| formula | space group | system | method | result |
|---|---|---|---|---|
| AgCdAlTe3 | Cm | - | PBEsol+SOC | m_e* 0.06 m₀ |
| ZrNb2Pt | P42/mmc | - | PET-OMat-S (machine-learned potential) | elastic tensor component C44 49.39 GPa; Poisson's ratio (Hill) 0.323; aggregate compressional wave velocity V_P 4.946 km/s; shear sound speed (polycrystalline) 2.530 km/s; Θ_D (elastic) 319.6 K |
| Ir4Sn7Pb | P-43m | - | PET-MAD-S 1.6 (machine-learned potential) | formation energy per atom -0.2 eV/atom |
| Sc3AlN4 | I4/mmm | -0.5% (001) biaxial strain | DFT (r2SCAN) | computed min. direct gap 0.769 eV |
| Na2PbHgCl6 | R3 | +1.5% [1-100] uniaxial strain, lateral dimensions fixed | DFT (r2SCAN) | strain energy 0.704 meV per atom; uniaxial stress (+ tensile, − compressive) 0.555 GPa |
| HfAg5 | P4/mmm | -1% biaxial strain in the (001) plane | DFT (r2SCAN) | lowest zone-center optical phonon frequency (negative if imaginary) 52.37 cm⁻¹ |
| NbWAl | Imma | - | hybrid DFT (HSE06) | average DOS within approximately ±0.2 eV of the Fermi level 0.485 states/eV per atom |
| SiGe3O8 | P-4 | +2.4% (001) biaxial strain | r²SCAN50 | average volume per atom 16 A^3/atom |
| Pt3In4 | Cmmm | - | TPSS | average DOS within approximately ±0.2 eV of the Fermi level 0.263 states/eV per atom |
| TaVSi2P2 | P4mm | using the TaVSi2As2 cell parameters | hybrid DFT (HSE06) | lowest zone-center optical phonon frequency (negative if imaginary) 125.8 cm⁻¹ |
| ScInOSe2 | P4/nmm | - | DFT (PBEsol) | lowest zone-center optical phonon frequency (negative if imaginary) 25.91 cm⁻¹ |
| Cu2SnTe3 | Imm2 | at 3 gigapascals | DFT (r2SCAN) | lowest zone-center optical phonon frequency (negative if imaginary) 43.80 cm⁻¹ |